formula	system	method	remark	adiabatic IE [eV]
gaseous AlMe(NH2)2	name: diamido(methyl)aluminium	B2GP-PLYP-D3(BJ)//ωB97X-D3(BJ)	not checked against measurements	8.94